We ran r2SCAN meta-GGA on yttrium niobium nitride (Y₄NbN₅) [C2/m] and found that its contrast of the reflectance between polarisations at 555 nm is 8 points.

We ran r2SCAN meta-GGA on magnesium hafnium nitride (MgHf₂N₃) [Pnma] and found that its contrast of the reflectance between polarisations at 555 nm is 46 points.

When Y₃N₂S [P-3m1] (wavelength: 555, thickness: 200) is calculated with DFT (PBEsol), the contrast of the reflectance between polarisations at 555 nm is 3 points.

When CaY₃Te₃I₂ [P3m1] is calculated with r2SCAN+rVV10, the contrast of the reflectance between polarisations at 555 nm is 3 points.

We ran r2SCAN meta-GGA on Al5SiAs4 [I-4] and found that its contrast of the reflectance between polarisations at 555 nm is 0 points.

We ran r2SCAN meta-GGA on Y5N3S2 [R-3m] and found that its contrast of the reflectance between polarisations at 555 nm is 0 points.

We ran r2SCAN meta-GGA on magnesium zirconium nitride (MgZr₂N₃) [Pnma] and found that its contrast of the reflectance between polarisations at 555 nm is 4 points.

When Ti₅Ge₂N₈ [R-3m] is calculated with r2SCAN meta-GGA, the contrast of the reflectance between polarisations at 555 nm is 3 points.

We ran r2SCAN+rVV10 on barium bismuth fluoride (Ba₄Bi₃F₄) [I4/mmm] and found that its contrast of the reflectance between polarisations at 555 nm is 50 points.

When Cu11Zn3GeS15 [Cm] (wavelength: 555, thickness: 200) is calculated with r2SCAN meta-GGA, the contrast of the reflectance between polarisations at 555 nm is 1 points.

When Sb₂O₃F₃ [R32] is calculated with r2SCAN meta-GGA, the contrast of the reflectance between polarisations at 555 nm is 9 points.

When Ti₇O₈N₃ [C2/m] (wavelength: 555, thickness: 200) is calculated with DFT (PBEsol), the contrast of the reflectance between polarisations at 555 nm is 4 points.

We ran r2SCAN meta-GGA on scandium hafnium titanium nitride (Sc₅HfTi₂N₈) [C2/m] and found that its contrast of the reflectance between polarisations at 555 nm is 1 points.

When Ba₄PbBi₂SbO₁₂ [R-3] is calculated with r2SCAN meta-GGA, the contrast of the reflectance between polarisations at 555 nm is 4 points.

When barium tin bromide (Ba₉Sn₅Br₁₆) [P3m1] is calculated with r2SCAN meta-GGA, the contrast of the reflectance between polarisations at 555 nm is 2 points.

We ran r2SCAN meta-GGA on barium lanthanum carbide (BaLaC₄) [I4₁/amd] and found that its contrast of the reflectance between polarisations at 555 nm is 1 points.

When Mg₁₃GeO₁₂ [P6₃/mmc] is calculated with r2SCAN meta-GGA, the contrast of the reflectance between polarisations at 555 nm is 20 points.

We ran r2SCAN+rVV10 on Y₁₅Bi₄Mg₅AsSe₁₅ [Pmm2] and found that its contrast of the reflectance between polarisations at 555 nm is 1 points.

We ran r2SCAN meta-GGA on magnesium hafnium zirconium nitride (Mg₅Hf₇Zr₂N₁₄) [C2/m] and found that its contrast of the reflectance between polarisations at 555 nm is 4 points.

When Cs₈Po [I4/m] (wavelength: 555, thickness: 200) is calculated with r2SCAN meta-GGA, the contrast of the reflectance between polarisations at 555 nm is 2 points.

We ran DFT (PBEsol) on Hf₇C₅Cl₄ [P-3m1] (wavelength: 555, thickness: 200) and found that its contrast of the reflectance between polarisations at 555 nm is 1 points.

We ran r2SCAN meta-GGA on potassium hexaboride [Pm-3m] and found that its contrast of the reflectance between polarisations at 555 nm is 0 points.

When magnesium cobalt hydride (Mg₂CoH₆) [P4₂/mnm] is calculated with r2SCAN meta-GGA, the contrast of the reflectance between polarisations at 555 nm is 7 points.

When cubic perovskite strontium ferrate(IV) [Pm-3m] is calculated with r2SCAN meta-GGA, the contrast of the reflectance between polarisations at 555 nm is 0 points.

We ran DFT (PBEsol) on aluminum chromium zirconium nitride (AlCrZr₁₂N₁₆) [P4/mmm] (wavelength: 555, thickness: 200) and found that its contrast of the reflectance between polarisations at 555 nm is 2 points.

When rubidium gallium phosphide (Rb₆GaP₂) [Ibam] (wavelength: 555, thickness: 200) is calculated with r2SCAN meta-GGA, the contrast of the reflectance between polarisations at 555 nm is 7 points.

When lithium zirconium nitride (LiZr₄N₅) [I4/m] is calculated with r2SCAN meta-GGA, the contrast of the reflectance between polarisations at 555 nm is 8 points.

When Cu5NiGa2S8 [P-42m] is calculated with r2SCAN meta-GGA, the contrast of the reflectance between polarisations at 555 nm is 4 points.

When scandium niobium nitride (Sc₅NbN₆) [C2/m] is calculated with r2SCAN meta-GGA, the contrast of the reflectance between polarisations at 555 nm is 1 points.

We ran r2SCAN meta-GGA on strontium neodymium oxide (Sr₁₂Nd₄O₁₅) [Im-3m] and found that its contrast of the reflectance between polarisations at 555 nm is 0 points.

We ran r2SCAN meta-GGA on CaNd3Te4 [Cmmm] and found that its contrast of the reflectance between polarisations at 555 nm is 3 points.

We ran r2SCAN meta-GGA on yttrium tantalum nitride (Y₄TaN₅) [C2/m] and found that its contrast of the reflectance between polarisations at 555 nm is 21 points.